Calculated properties

HSE06 predicts that tetragonal InTlPt<sub>4</sub>Hf<sub>4</sub>Sb<sub>2</sub> (I-4) has a computed smallest direct gap of 1.149 eV.

AM05 gives Mg4SSeTe2 (C2/m, #12) a volume of 22.7 Å³/atom.

r²SCAN predicts that Sn2Cd3Se3Te2 (R3m) has a computed smallest direct gap of 1.169 eV.

rSCAN gives orthorhombic Sn<sub>2</sub>Cd<sub>2</sub>STe<sub>3</sub> (Pmmm) a density of states within about 0.2 eV of the Fermi level of 0.182 states/eV per atom.